Relaxed structures from a DFT study of the aqueous half-reaction [Co(C2O4)(H2O)4]⁺ + e⁻ ⇌ [Co(C2O4)(H2O)4]; ligand, in any protonation state: oxalate

They can include metastable forms and fragments. Learned potentials proposed many of the starting structures.

A dissolved species (2 C, 1 Co, 8 H and 8 O atoms, charge +1, singlet), relaxed in B3LYP-D4 in a continuum of water:
19
pbc="F F F"
Co -0.051 0.163 0.211
O -0.17 -1.669 -0.135
C 0.174 -1.989 -1.346
O 0.154 -3.121 -1.8
C 0.635 -0.769 -2.19
O 0.578 0.352 -1.538
O 1.009 -0.885 -3.346
O 1.758 -0.073 0.831
O -0.797 -0.062 1.996
O -1.849 0.4 -0.442
O 0.155 2.063 0.592
H 1.985 -1.013 0.948
H 1.92 0.351 1.694
H -0.304 0.406 2.694
H -0.83 -0.996 2.271
H -1.889 0.971 -1.23
H -2.439 0.806 0.22
H -0.691 2.54 0.675
H 0.652 2.527 -0.105

A dissolved species (2 C, 1 Co, 8 H and 8 O atoms, charge +1, singlet), relaxed in B3LYP-D4 in a continuum of water:
19
pbc="F F F"
Co -0.023 0.24 0.06
O -1.068 -1.048 -0.799
C -0.489 -2.208 -0.877
O -0.979 -3.198 -1.394
C 0.926 -2.23 -0.234
O 1.279 -1.084 0.264
O 1.613 -3.238 -0.216
O -0.822 -0.281 1.736
O -1.356 1.624 -0.247
O 1.049 1.536 1.041
O 0.781 0.716 -1.625
H -0.763 0.421 2.409
H -1.768 -0.497 1.648
H -1.626 2.096 0.562
H -2.176 1.266 -0.633
H 1.942 1.198 1.238
H 1.18 2.377 0.567
H 1.755 0.688 -1.598
H 0.545 1.621 -1.902

A dissolved species (2 C, 1 Co, 8 H and 8 O atoms, charge +1, singlet), relaxed in B3LYP-D4 in a continuum of water:
19
pbc="F F F"
Co 0.191 -0.154 -0.002
O -1.515 -0.043 -0.754
C -2.165 1.021 -0.391
O -3.293 1.307 -0.758
C -1.363 1.925 0.586
O -0.183 1.458 0.861
O -1.822 2.963 1.032
O 0.91 0.853 -1.48
O 1.929 -0.282 0.866
O -0.561 -1.129 1.481
O 0.593 -1.79 -0.982
H 1.432 0.294 -2.084
H 1.504 1.57 -1.192
H 2.172 0.543 1.324
H 2.661 -0.472 0.252
H -1.291 -1.715 1.211
H 0.098 -1.701 1.917
H 0.882 -2.527 -0.413
H -0.178 -2.122 -1.475

A dissolved species (2 C, 1 Co, 8 H and 8 O atoms, charge +1, singlet), relaxed in B3LYP-D4 in a continuum of water:
19
pbc="F F F"
Co -0.047 0.144 0.184
O -0.321 -1.653 -0.239
C 0.122 -1.974 -1.416
O 0.056 -3.09 -1.905
C 0.761 -0.778 -2.176
O 0.74 0.329 -1.498
O 1.229 -0.9 -3.296
O 1.69 -0.29 0.898
O -0.792 -0.103 1.968
O -1.771 0.541 -0.58
O 0.173 2.043 0.56
H 1.706 -0.26 1.872
H 2.383 0.325 0.596
H -1.227 -0.969 2.071
H -1.459 0.562 2.219
H -2.083 1.432 -0.338
H -2.464 -0.079 -0.285
H 0.764 2.483 -0.077
H 0.54 2.236 1.442

A dissolved species (2 C, 1 Co, 8 H and 8 O atoms, charge +1, singlet), relaxed in B3LYP-D4 in a continuum of water:
19
pbc="F F F"
Co 0.265 -0.132 0.186
O 0.129 0.104 -1.662
C -0.863 0.863 -2.015
O -1.145 1.153 -3.166
C -1.687 1.388 -0.807
O -1.229 0.976 0.339
O -2.657 2.112 -0.948
O 1.858 -1.237 -0.017
O -0.846 -1.7 0.107
O 0.405 -0.356 2.12
O 1.427 1.404 0.293
H 1.815 -2.085 0.46
H 2.035 -1.463 -0.947
H -1.785 -1.49 0.262
H -0.812 -2.132 -0.767
H 0.037 -1.203 2.431
H -0.076 0.336 2.608
H 0.961 2.198 0.615
H 2.17 1.263 0.908

A dissolved species (2 C, 1 Co, 8 H and 8 O atoms, charge +1, singlet), relaxed in B3LYP-D4 in a continuum of water:
19
pbc="F F F"
Co -0.103 -0.137 0.182
O -0.714 1.056 -1.118
C 0.238 1.54 -1.857
O 0.077 2.334 -2.769
C 1.645 1.006 -1.469
O 1.618 0.171 -0.474
O 2.654 1.355 -2.058
O 0.572 -1.306 1.586
O -0.272 -1.593 -1.069
O -1.918 -0.513 0.782
O 0.091 1.342 1.402
H -2.572 0.08 0.369
H 0.151 -2.185 1.603
H 0.558 -2.094 -1.173
H -0.602 2.018 1.285
H 0.044 1.062 2.334
H -0.948 -2.241 -0.796
H -2.045 -0.421 1.744
H 1.528 -1.472 1.497

A dissolved species (2 C, 1 Co, 8 H and 8 O atoms, charge +1, singlet), relaxed in B3LYP-D4 in a continuum of water:
19
pbc="F F F"
Co -0.08 -0.189 -0.058
O 1.174 0.592 1.086
C 1.472 1.815 0.765
O 2.274 2.514 1.361
C 0.693 2.327 -0.477
O -0.114 1.44 -0.971
O 0.845 3.455 -0.917
O 1.354 -0.777 -1.202
O 0.024 -1.877 0.923
O -1.352 -0.95 -1.32
O -1.503 0.437 1.08
H -1.875 -0.267 -1.777
H 0.123 -2.658 0.349
H 1.083 -1.495 -1.803
H -2.28 -0.151 1.091
H 2.119 -1.115 -0.701
H -0.745 -2.06 1.492
H -1.217 0.527 2.008
H -1.996 -1.569 -0.93

A dissolved species (2 C, 1 Co, 8 H and 8 O atoms, charge +1, singlet), relaxed in B3LYP-D4 in a continuum of water:
19
pbc="F F F"
Co 0.125 0.11 0.162
O -1.736 0.084 -0.017
C -2.137 -0.334 -1.178
O -3.304 -0.422 -1.523
C -0.968 -0.734 -2.119
O 0.201 -0.578 -1.573
O -1.157 -1.153 -3.248
O 0.049 -1.675 0.885
O -0.012 0.866 1.952
O 2.077 0.151 0.254
O 0.146 1.896 -0.563
H 0.662 -1.821 1.629
H 0.27 -2.351 0.218
H 0.589 0.458 2.601
H -0.909 0.77 2.32
H 2.438 0.853 0.824
H 2.487 -0.678 0.559
H 0.385 2.568 0.103
H 0.793 1.99 -1.286

A dissolved species (2 C, 1 Co, 10 H and 9 O atoms, charge +1, quintet), relaxed in B3LYP-D4 in a continuum of water:
22
pbc="F F F"
Co 0.515 -0.076 0.573
O -0.572 0.694 -1.159
C -1.558 0.192 -1.689
O -2.242 -0.807 -1.606
C -2.182 1.309 -3.012
O -1.631 1.008 -4.049
O -2.984 2.07 -2.515
O 1.546 1.755 0.779
O 1.639 -0.759 2.229
O 2.023 -0.798 -0.707
O -1.023 0.803 1.725
O -0.541 -1.897 0.449
H -0.922 0.734 2.688
H 1.447 -1.667 2.518
H 1.764 -1.492 -1.335
H -1.293 -1.865 -0.175
H 1.092 2.533 0.415
H -1.922 0.487 1.534
H -0.009 -2.663 0.181
H 2.83 -1.121 -0.274
H 2.439 1.774 0.398
H 1.582 -0.214 3.031

A dissolved species with 12 outer waters (2 C, 1 Co, 32 H and 20 O atoms, charge +1, singlet), relaxed in B3LYP-D4 in a continuum of water:
55
pbc="F F F"
Co 0.084 -0.352 -0.381
O -1.082 -1.467 -1.352
C -0.512 -2.497 -1.867
O -1.095 -3.357 -2.525
C 1.012 -2.56 -1.576
O 1.432 -1.572 -0.869
O 1.727 -3.47 -1.99
O -0.261 -1.402 1.19
O -1.377 0.858 -0.02
O 1.369 0.65 0.652
O 0.434 0.648 -1.981
H -0.153 -0.883 2.029
H -1.21 -1.749 1.237
H -1.385 1.283 0.883
H -2.253 0.4 -0.142
H 2.301 0.463 0.353
H 1.241 1.635 0.69
H 1.407 0.622 -2.254
H 0.237 1.617 -1.857
O 0.75 3.242 0.963
H 1.347 3.844 1.432
H 0.017 3.019 1.586
O 3.861 0.028 -0.187
H 4.653 0.372 0.253
H 4.039 -0.929 -0.376
O 2.953 0.792 -2.691
H 2.981 1.772 -2.802
H 3.405 0.609 -1.837
O -3.812 -2.276 -2.418
H -2.94 -2.722 -2.476
H -4.453 -2.99 -2.279
O -0.387 -0.148 3.587
H 0.304 -0.184 4.265
H -1.166 -0.637 3.95
O 4.285 -2.618 -0.846
H 3.478 -2.957 -1.289
H 4.997 -2.739 -1.493
O -2.726 -2.222 1.501
H -2.859 -1.955 2.436
H -3.225 -1.575 0.953
O -2.696 -1.487 4.225
H -2.644 -2.259 4.811
H -3.406 -0.939 4.596
O 0.218 3.311 -1.687
H -0.583 3.801 -1.929
H 0.335 3.429 -0.713
O -1.252 2.079 2.351
H -2.054 2.443 2.756
H -0.94 1.344 2.94
O -3.725 -0.447 -0.36
H -4.572 0.022 -0.321
H -3.786 -1.072 -1.128
O 2.655 3.523 -2.991
H 1.786 3.565 -2.529
H 3.245 4.093 -2.475

A dissolved species (2 C, 1 Co, 10 H and 9 O atoms, quartet), relaxed in B3LYP-D4 in a continuum of water:
22
pbc="F F F"
Co 0.439 0.504 -0.138
O -0.303 -1.298 -0.86
C -1.474 -1.667 -0.504
O -2.537 -1.104 -0.84
C -1.535 -2.84 0.497
O -1.063 -2.571 1.644
O -2.034 -3.923 0.129
O -0.166 -0.077 1.805
O -1.473 1.407 -0.477
O 2.324 -0.464 0.144
O 1.124 2.394 0.556
O 1.237 1.113 -2.025
H -0.508 -1.025 1.819
H -0.873 0.467 2.184
H -2.06 0.664 -0.757
H -1.493 2.053 -1.2
H 2.333 -1.112 0.868
H 3.078 0.122 0.315
H 2.085 2.532 0.524
H 0.861 2.619 1.463
H 1.304 0.393 -2.673
H 0.734 1.813 -2.473

A dissolved species (2 C, 1 Co, 6 H and 7 O atoms, quartet), relaxed in B3LYP-D4 in a continuum of water:
16
pbc="F F F"
Co 0.182 0.167 0.059
O -1.557 -0.353 -0.821
C -2.124 -1.366 -0.271
O -3.19 -1.87 -0.633
C -1.359 -1.981 0.962
O -1.845 -2.951 1.549
O -0.256 -1.401 1.264
O 0.29 1.798 -1.366
O 0.326 1.667 1.46
O 1.993 -0.448 -0.7
H 1.184 2.063 -1.637
H -0.177 1.6 -2.194
H 0.742 2.509 1.212
H 0.659 1.443 2.345
H 2.621 0.208 -1.045
H 2.511 -1.086 -0.183

A dissolved species (2 C, 1 Co, 8 H and 8 O atoms, quartet), relaxed in B3LYP-D4 in a continuum of water:
19
pbc="F F F"
Co -0.026 -0.185 -0.166
O -1.15 1.236 0.834
C -0.491 1.993 1.621
O -0.96 2.923 2.293
C 1.046 1.677 1.716
O 1.449 0.728 0.963
O 1.755 2.342 2.485
O 1.273 -1.67 -0.973
O -1.661 -0.867 -1.349
O 0.465 1.139 -1.791
O -0.524 -1.607 1.372
H 1.144 1.791 -1.556
H -1.442 -1.387 -2.14
H -1.011 -2.395 1.083
H 0.851 -2.465 -1.337
H 1.894 -1.368 -1.656
H -1.057 -1.222 2.086
H -2.341 -1.378 -0.881
H 0.785 0.716 -2.604

A dissolved species (2 C, 1 Co, 8 H and 8 O atoms, quartet), relaxed in B3LYP-D4 in a continuum of water:
19
pbc="F F F"
Co 0.033 -0.061 0.239
O -1.281 0.997 -0.959
C -1.004 0.989 -2.205
O -1.64 1.577 -3.092
C 0.261 0.143 -2.6
O 0.873 -0.402 -1.622
O 0.582 0.057 -3.794
O -1.299 -1.747 0.117
O -0.878 0.544 2.068
O 1.4 -1.335 1.265
O 1.374 1.607 0.473
H -2.081 -1.57 -0.429
H -1.645 -2.081 0.961
H -0.353 0.428 2.876
H -1.744 0.151 2.261
H 1.163 -1.594 2.17
H 2.316 -1.018 1.317
H 1.958 1.735 -0.292
H 1.963 1.582 1.245

A dissolved species (2 C, 1 Co, 10 H and 9 O atoms, quartet), relaxed in B3LYP-D4 in a continuum of water:
22
pbc="F F F"
Co -0.032 0.665 -0.151
O 1.825 -2.689 0.336
C 0.925 -2.907 1.203
O 0.929 -3.796 2.08
C -0.285 -1.954 1.11
O -0.053 -0.729 1.392
O -1.375 -2.4 0.695
O -1.77 -0.266 -0.991
O -1.176 2.117 0.933
O 1.22 -0.64 -1.248
O -0.005 2.07 -1.741
O 1.663 1.565 0.788
H 1.986 2.377 0.364
H 1.5 -1.437 -0.7
H -1.916 -1.072 -0.439
H -1.163 1.989 1.895
H -0.436 1.782 -2.562
H 0.824 -0.999 -2.057
H -2.116 2.149 0.692
H -2.584 0.258 -0.919
H -0.398 2.933 -1.531
H 2.437 0.982 0.849

A dissolved species (2 C, 1 Co, 6 H and 7 O atoms, quartet), relaxed in B3LYP-D4 in a continuum of water:
16
pbc="F F F"
Co 0.011 -0.182 -0.171
O 0.368 0.555 1.673
C -0.485 1.443 2.04
O -0.472 2.04 3.119
C -1.62 1.76 0.995
O -1.556 1.097 -0.1
O -2.48 2.6 1.277
O 1.044 0.562 -1.791
O -0.991 -1.936 -0.565
O 1.712 -1.486 0.152
H 2.185 -1.778 -0.644
H 0.533 1.001 -2.491
H -1.828 -1.886 -1.055
H 2.392 -1.083 0.716
H -0.508 -2.701 -0.918
H 1.694 -0.005 -2.238

A dissolved species (2 C, 1 Co, 6 H and 7 O atoms, quartet), relaxed in B3LYP-D4 in a continuum of water:
16
pbc="F F F"
Co 0.088 -0.084 0.214
O 0.206 1.062 -1.442
C -0.905 1.15 -2.082
O -1.081 1.796 -3.118
C -2.109 0.352 -1.455
O -1.836 -0.295 -0.382
O -3.212 0.389 -2.009
O -0.176 0.779 2.065
O 0.625 -2.066 0.359
O 2.182 0.372 0.536
H 2.725 -0.343 0.906
H 1.346 -2.334 0.954
H -0.968 0.535 2.572
H 0.567 0.773 2.692
H -0.085 -2.72 0.473
H 2.634 0.634 -0.282

A dissolved species with 12 outer waters (2 C, 1 Co, 32 H and 20 O atoms, quartet), relaxed in B3LYP-D4 in a continuum of water:
55
pbc="F F F"
Co -0.858 -0.451 -0.076
O -2.125 0.715 1.103
C -1.606 1.183 2.167
O -2.103 2.059 2.89
C -0.206 0.58 2.534
O 0.244 -0.277 1.706
O 0.367 0.969 3.564
O 0.491 -1.611 -1.299
O -2.319 -0.502 -1.665
O 0.025 1.332 -0.777
O -1.585 -2.326 0.727
H -0.425 2.209 -0.646
H -2.922 0.274 -1.61
H -0.848 -2.977 0.728
H 0.607 -2.497 -0.886
H 1.398 -1.222 -1.318
H -2.279 -2.705 0.136
H -1.888 -0.513 -2.551
H 0.414 1.324 -1.687
O -0.999 3.785 -0.377
H -1.174 4.254 -1.207
H -1.843 3.847 0.136
O 1.345 1.057 -3.149
H 2.014 0.518 -2.683
H 0.742 0.399 -3.556
O 2.488 -1.793 1.373
H 1.729 -1.207 1.617
H 2.774 -1.439 0.505
O 3.046 1.505 2.96
H 2.145 1.264 3.27
H 3.578 0.685 3.074
O -3.962 1.537 -0.687
H -3.415 1.256 0.088
H -4.837 1.148 -0.538
O -3.345 3.821 1.084
H -3.822 3.232 0.469
H -3.034 3.217 1.797
O 2.639 1.789 0.245
H 2.766 1.679 1.22
H 1.676 1.7 0.084
O 0.788 -3.717 0.433
H 1.504 -3.188 0.865
H 1.102 -4.632 0.379
O 4.394 -0.937 3.149
H 5.256 -0.932 2.707
H 3.768 -1.33 2.49
O -0.57 -0.916 -3.717
H -0.679 -1.545 -4.446
H -0.141 -1.413 -2.982
O 2.969 -0.453 -1.167
H 3.003 0.395 -0.642
H 3.859 -0.618 -1.511
O -3.561 -2.904 -1.093
H -3.354 -3.575 -1.761
H -3.232 -2.056 -1.47
